First-principles data

- C6 Zr1 (space group #229): PBE net moment 0.0 μB per atom